NiI$_{2}$ adspecies on the Al termination of Ni$_{2}$Al$_{3}$(10$\bar{1}$1) was studied in RPBE//rev-vdW-DF2 (remark: the same calculation in rev-vdW-DF2 missed its lab check on binding energies), where its Gibbs adsorption energy within the harmonic approximation at 200 °C and 10 Pa equals -3.16 eV, its Gibbs adsorption energy within the harmonic approximation at 300 °C and 10 Pa equals -2.89 eV and its Gibbs adsorption energy within the harmonic approximation at 400 °C and 10 Pa equals -2.61 eV.
Within r²SCAN on r²SCAN+rVV10 geometries, intact adsorbed SiMe2(NMe2)2 on pristine Cu$_{2}$O (111) facet (coverage = 0.81/nm2) (remark: another termination may be more stable; the surface is metastable, as it has a lower form) is found to have a ΔVL on adsorption with respect to the adsorbate-free substrate of -1.36 eV.
the reaction Sc(Me-amd)3* + H* → Sc(Me-amd)2* + HMe-amd* on Sc/Si-terminated ScSi(010) (axes c < a < b) (HMe-amd: N,N'-dimethylacetamidine, Me-amd: N,N'-dimethylacetamidinate) was studied in r²SCAN+rVV10//rev-vdW-DF2 (remark: the same calculation in rev-vdW-DF2 missed its lab check; the saddle is only one stage's, and another may be higher; DFT didn't follow the whole path), where its transition-state energy relative to the separately adsorbed reactants equals 1.64 eV.
Within LAK on r²SCAN geometries, an O atom (bonded to 3 In; 3.94 Å from the defect) at interstitial H (charge -1; as H on metal; nearest metals Zn at 1.8 Å, In at 1.8 Å, Zn at 3.2 Å, Ga at 3.4 Å and Ga at 3.7 Å) in amorphous 4:1:1 indium-gallium-zinc oxide (remark: such values missed their lab check; a learned potential made the glass; usually not the lowest form at this charge; includes a lasting rearrangement of the glass) is found to have a ¹⁷O NMR quadrupolar coupling parameter C_Q of 3.70 MHz.
The band of the O-H stretch of weakly hydrogen-bonded OH bonded to Ga (one mode per cell) at the reacting site before the step O-H* + O-AlMe2* → (O)2AlMe* + CH4 (earlier: AlMe3 monomer binds at O-H and loses Me as CH4) on InGaZnO$_{4}$ (amorphous, surface OH: 6.9 nm⁻²) (computational cell 1.2 nm² in area) was studied in DFT (PBEsol) (remark: not checked against measurements; one small patch, and a learned potential made the glass; rough, from few k-points), where its I$_{IR}$ per cell (in-plane, x + y) equals 280 km/mol.
Within PBEsol on r²SCAN geometries, one impact of a neutral 25 eV Xe atom on W(110) without adsorbates (incidence along the surface normal, lateral distance 0.87 Å to an W at the top and 0.84 Å to an W 2.1 Å below the top, slab temperature 0 K, at peak projectile force) (remark: not checked against measurements; one trajectory, not a mean) is found to have a system potential energy measured from that of the unperturbed target and the free projectile of 12.32 eV.
A C atom occupying an O lattice site complexed with an Al atom occupying a Zr lattice site in ordered Hf$_{0.5}$Zr$_{0.5}$O$_{2}$ (Pc, No. 7) (polar orthorhombic phase, Hf and Zr in alternate (001) planes, charge 0, spin 1/2, on the O site with 1 Hf and 2 Zr at a mean 2.11 Å, about C1 symmetry, nucleus: O with 1 Zr at 2.03 Å and 2 Hf at 2.04 to 2.12 Å, 3.07 Å from the atom with the most spin) was studied in HSE06 hybrid DFT (remark: the sign means little, as η is near 1), where its ¹⁷O quadrupole coupling constant equals -0.61 MHz and its EFG asymmetry (V$_{xx}$ − V$_{yy}$)/V$_{zz}$ equals 0.90.
The recoil ejection of Hf from the surface of reconstructed m-HfO$_{2}$(001) (initially bare) with 0.9 per nm² of O→2 Br substitutions (outward kick perpendicular to the surface on the Hf atom (5 Hf-O plus 1 Hf-Br surface bonds, 1.92 Å below the top atom), 1.06 nm² supercell at 0 K, one trajectory after 14.96 eV recoil) was studied in r²SCAN molecular dynamics (remark: may be off, as the trajectory didn't conserve energy well), where its rise in potential energy 14.42 fs into the simulation equals 1.63 eV, its rise in potential energy 26.81 fs into the simulation equals 3.22 eV, its rise in potential energy 43.08 fs into the simulation equals 4.75 eV, its rise in potential energy 60.53 fs into the simulation equals 6.04 eV, its rise in potential energy 78.53 fs into the simulation equals 7.91 eV and its rise in potential energy 101.16 fs into the simulation equals 9.81 eV.
Mg/Mo co-substituted HfO$_{2}$ (monoclinic, P21/c) with cation fractions of 3.12% and 3.12%, respectively (σ = 0, single SQS configuration, Hf$_{30}$MgMoO$_{64}$) was studied in r²SCAN+rVV10, where its mean Bader net atomic charge on magnesium equals 1.77 e, its mean Bader net atomic charge on hafnium equals 2.72 e, its mean Bader net atomic charge on molybdenum equals 2.85 e and its mean Bader net atomic charge on oxygen equals -1.35 e.
Ga on the As sublattice near the interface of an In$_{0.5}$Ga$_{0.5}$As film pseudomorphic to InP(001) (3.8 angstroms inside the In$_{0.5}$Ga$_{0.5}$As from interface 1, at a site with 2 Ga and 2 In bonds) was studied in HSE06 hybrid DFT (remark: one site in one model; one charge is only metastable; this method missed its lab check), where its ε(+1/0) − E$_{VBM}$, InP equals 0.42 eV, its E$_{c}$ − E(+1/0), InP equals 0.90 eV, its ε(-1/-2) − E$_{VBM}$, In$_{0.5}$Ga$_{0.5}$As equals 0.75 eV, its E$_{c}$ − E(-1/-2), In$_{0.5}$Ga$_{0.5}$As equals -0.24 eV, its ε(-1/-2) − E$_{VBM}$, InP equals 1.21 eV and its E$_{c}$ − E(-1/-2), InP equals 0.11 eV.
Within r²SCAN+rVV10, CH$_{4}$ adsorbed on hydroxylated tetragonal SrTiO$_{3}$(001), SrO-terminated, with 3.3 OH bridging two Sr and 3.3 lattice OH per nm² (molecular adsorption, coverage 0.83 nm⁻²) (remark: the real surface's reconstruction is left out; the surface is metastable, as it has a lower form) is found to have a closest nonbonded contact between adsorbate C and surface Sr of 3.42 Å and a largest Δd(C-H) on adsorption of 0.006 Å.
Within r²SCAN+rVV10, GaN in the flat-layer P6_3/mmc-type hexagonal structure (planarity imposed), with Ca on 8.33% and Zr on 8.33% of cation sites (epitaxially strained to the (0001) plane of the wurtzite phase at 0% biaxial strain, single Ga$_{40}$Ca$_{4}$Zr$_{4}$N$_{48}$ SQS) is found to have an effective coordination of Ga atoms of 3.1, an average bond length of Ga of 1.866 Å, an effective coordination of Ca atoms of 4.2, an average bond length of Ca of 2.198 Å, an effective coordination of Zr atoms of 4.0 and an average bond length of Zr of 2.053 Å.